Task: estimate the DFT-HSE06 result for Y6TeS12 in R-3 (remark: doubtful).
Answer: harmonic mean of the directional hole effective masses 2.477 m₀

Task: estimate the PET-OMat-S (machine-learned potential) result for Nb2Rh2In in I4/mmm.
Answer: largest normal-mode wavenumber at the simulation cell's Brillouin-zone center 232.5 cm-1

Task: estimate the DFT-r2SCAN result for Rb2CaCl4 in I4/mmm.
Answer: average volume per atom 33.5 Å³ per atom

Q: What does LAK give for intermetallic CsK2Au3Bi2 in R-3m?
A: The electron band mass is 0.26 m₀.